Computed values

According to harmonic transition-state theory on rev-vdW-DF2, the H-elimination step cyclo[CH(CH$_2$CH$_3$)CH$_2$CH$_2$CH$_2$CH$_2$]* → cyclo[C(CH$_2$CH$_3$)CH$_2$CH$_2$CH$_2$CH$_2$]* + H* on an Rh(111) slab (remark: this method missed its lab check on barriers) has a log10 k$_{fwd}$ (s⁻¹) at 200 °C of 4.7, a log10 k$_{fwd}$ (s⁻¹) at 300 °C of 6.1, a log10 k$_{fwd}$ (s⁻¹) at 400 °C of 7.0, a log10 of the reverse rate coefficient in s⁻¹ per surface site at 300 °C, for unit coverages of the reacting species of 7.0 and a log10 of the reactive sticking coefficient at 300 °C of -3.0. At the harmonic transition-state theory on r²SCAN+rVV10//rev-vdW-DF2 level, ring-opening reaction of cyclo[CCH(O)CHCHCHCH]* to adsorbed CHCHCHCHCCHO over Ir(211) (remark: the same calculation in rev-vdW-DF2 missed its lab check on barriers) shows a log10 k$_{fwd}$ (s⁻¹) at 200 °C of 6.9, a log10 k$_{fwd}$ (s⁻¹) at 300 °C of 8.2, a log10 k$_{fwd}$ (s⁻¹) at 400 °C of 9.1 and a base-10 logarithm of the reverse reaction rate constant in s⁻¹ at 300 °C of -1.7. According to harmonic transition-state theory on optB88-vdW//rev-vdW-DF2, Cl ligand detachment on Al-terminated Al$_3$Ti(110) (Al(CH$_3$CH(CH$_3$)O)Cl → Al(CH$_3$CH(CH$_3$)O) + Cl, all species adsorbed) (remark: the same calculation in rev-vdW-DF2 missed its lab check on barriers) has a log10 k$_{fwd}$ (s⁻¹) at 200 °C of 3.2, a log10 k$_{fwd}$ (s⁻¹) at 300 °C of 4.8, a log10 k$_{fwd}$ (s⁻¹) at 400 °C of 6.0 and a log10 of the reverse rate coefficient in s⁻¹ per surface site at 300 °C, for unit coverages of the reacting species of 12.0. At the harmonic transition-state theory on RPBE//rev-vdW-DF2 level, the elementary step CCCHCHCHCHCHO* + * → CHCHCHCHCHCC* + O* on Cu(111) shows a log10 k$_{fwd}$ (s⁻¹) at 200 °C of -0.4, a log10 k$_{fwd}$ (s⁻¹) at 300 °C of 2.0, a log10 k$_{fwd}$ (s⁻¹) at 400 °C of 3.7 and a log10 of the reverse rate coefficient in s⁻¹ per surface site at 300 °C, for unit coverages of the reacting species of 6.6.